First-principles data

Crystal	Space group	Theory	Remark	Result
Sr₂Cu₆As₅	I4/mmm	PET-OMat-S (machine-learned potential)	without LO-TO splitting	highest-frequency Γ mode without LO–TO splitting 190 cm⁻¹
YAlCO	R3̄m	r2SCAN+D3(BJ)-ATM	-	harmonic average of the effective mass of holes over crystal directions 0.409 m₀